Simulation summary

With DD-PBE0 on HSE06 geometries, we obtain for a carbon–scandium defect pair (C_{i}–Sc_{Si}) in 4H-carborundum (4H polytype, charge -2, spin 1/2, on the quasi-cubic site of Si, about Cs symmetry, nucleus: C with 4 Si at 1.87 to 1.90 Å, 3.04 Å from the atom with the most spin, mean of 2 alike) an isotropic ¹³C hyperfine coupling a of 20.7 MHz, an axial ¹³C hyperfine coupling b (A∥ = a + 2b) of 1.12 MHz and a net spin on the atom (in its Voronoi cell) of 0.013 electrons. Calculations on Be on C's site next to S on C's site in C (space group Fd-3m) (charge -1, spin 1/2, about Cs symmetry, nucleus: C with 4 C at 1.51 to 1.56 Å, 2.96 Å from the atom with the most spin, mean of 2 alike) with PBEsol on HSE06 geometries yield an isotropic ¹³C hyperfine coupling a of 33.0 MHz, an axial ¹³C hyperfine coupling b (A∥ = a + 2b) of 0.66 MHz and a net spin on the atom (in its Voronoi cell) of 0.008 electrons.